Computed values

[r2SCAN+rVV10] Lu2 S1 Se2 (Immm): average volume per atom = 25 Å3/atom